tetragonal Zn2Ni2La4BC (I4/mmm); DFT-PBEsol (remark: doubtful: the cell and its end members may not have kept one structure); mixing enthalpy with respect to P4/mmm La2NiZnC and P4/mmm La2NiZnB: -9.458 meV atom⁻¹